| Compound | Symmetry | Theory | Energy of mixing ΔE_mix (reference states: TiS2 and ZrS2, both in space group Fd-3m) [meV per atom] |
|---|---|---|---|
| Zr3TiS8 | R-3m | LDA | 11.68 |